* AlNiCoSi₂ (P2/c, No. 13), 2:2 superlattice: DFT (r2SCAN) mean bond length at the Co site for 11-fold coordination 2.457 angstrom, mean bond length at the Ni site for 11-fold coordination 2.478 angstrom